DFT results

Hf2N (P42/mnm), -2.4% biaxial strain in the (110) plane by DFT-PBE -> electronic DOS in a window of about ±0.2 eV centered on the Fermi energy 0.403 states/eV per atom
orthorhombic AlB$_{3}$As$_{4}$ (Imm2, No. 44) by PBE+D3(BJ) (remark: doubtful) -> electronic DOS in a window of about ±0.2 eV centered on the Fermi energy 0.060 states/eV per atom
HfTaS2Te2, two-dimensional crystal by DFT-PBE -> electronic DOS in a window of about ±0.2 eV centered on the Fermi energy 0.504 states/eV per atom
trigonal AgCuAl (P3m1, No. 156) by DFT (LDA) -> electronic DOS in a window of about ±0.2 eV centered on the Fermi energy 0.297 states/eV per atom, average band velocity magnitude at E$_{F}$ 9.262 10⁵ m/s
tetragonal AuLi$_{2}$AsTe$_{4}$ (P$\bar{4}$2m, No. 111), -2.4% (110) biaxial strain by revPBE -> electronic DOS in a window of about ±0.2 eV centered on the Fermi energy 0.412 states/eV per atom
cubic HfN (Fm$\bar{3}$m, No. 225), cell parameters taken from NbN by AM05 -> electronic DOS in a window of about ±0.2 eV centered on the Fermi energy 0.271 states/eV per atom
SnSi3C4 (R3m) by DFT-PBEsol -> electronic DOS in a window of about ±0.2 eV centered on the Fermi energy 0.184 states/eV per atom
hexagonal WCrTe$_{4}$ (P$\bar{6}$m2, No. 187) by DFT (r2SCAN) -> electronic DOS in a window of about ±0.2 eV centered on the Fermi energy 0.377 states/eV per atom, spin polarisation of the electronic states near the Fermi level 60.94 %, highest spin moment of any atom 2.634 μB